Simulation summary

formula & space group & case & functional & result \\
\hline
LaScGe2O7 & P21/c & temperature: 300 & r2SCAN & largest principal value of the r2SCAN BTE lattice thermal conductivity tensor at room temperature 3.55 W m-1 K-1; κ$_{L}$ (avg., isotopically pure, 300 K, r2SCAN-BTE) 3.42 W m-1 K-1; Γ$_{4ph}$/Γ$_{total}$ of heat-carrying phonons at room temperature (r2SCAN, BTE) 4.6 %; thermal-conductivity-weighted median phonon mean free path at room temperature from r2SCAN BTE calculations 41.8 nm; r2SCAN phonon thermal conductivity in the a direction at room temperature from Boltzmann transport theory 3.36 W m-1 K-1; b-axis lattice thermal conductivity at room temperature from the Boltzmann transport equation with r2SCAN 3.37 W m-1 K-1 \\
Cu2SiS3 & Cmc21 & - & phonons at Γ and the response to a field (r²SCAN) & relative permittivity ε$_{r}$ (static, AMSET input) 9.5; effective PO phonon energy ħω_PO 50 meV \\
La$_{3}$SbSe$_{2}$ & Immm & - & PBEsol & formation enthalpy -1.8 eV atom⁻¹ \\
MgCdZn2O4 & I-42m & temperature: 300 & HSE06 & lattice contribution to the thermal conductivity at room temperature, maximum over all directions (Boltzmann transport, HSE06) 18.71 W m-1 K-1; orientation-averaged phonon thermal conductivity at room temperature excluding phonon-isotope scattering (BTE with the HSE06 hybrid functional) 18.35 W m-1 K-1; fraction of the scattering of heat-carrying phonons arising from four-phonon (4ph) processes in an HSE06 Boltzmann transport calculation at room temperature 8.0 %; Λ at κ$_{cum}$/κ$_{L}$ = 0.5 (HSE06 phonon BTE, 300 K) 137.1 nm; lattice contribution to the a-axis thermal conductivity at room temperature (HSE06 + BTE) 18.71 W m-1 K-1; lattice contribution to the thermal conductivity along b at room temperature (Boltzmann transport, HSE06 hybrid functional) 18.71 W m-1 K-1 \\